DFT results

HSE06 on r²SCAN geometries gives a Ga atom (bonded to 4 O; 3.42 Å from the defect) at an O vacancy holding one H (charge -1; as H on metal; the missing O was bonded to 1 In, 1 Ga and 1 Zn; nearest metals Ga at 1.8 Å, Zn at 2.1 Å, In at 2.3 Å, Zn at 2.9 Å and Zn at 3.2 Å) in amorphous InGaZnO4 of low density (5.24 g/cm³) (remark: such values missed their lab check; a learned potential made the glass; it may ionize in a larger cell; metals trap two of the electrons, and in HSE06 such forms are almost never as stable as charge +1) a C_Q (e²qQ/h) of ⁷¹Ga of -21.3 MHz.